First-principles data

Cu1 Ir1 Sc2 (#225) by DFT-LDA → electronic DOS in a window of about ±0.2 eV centered on the Fermi energy 0.582 states/eV per atom, mean Fermi speed 4.799 10⁵ m/s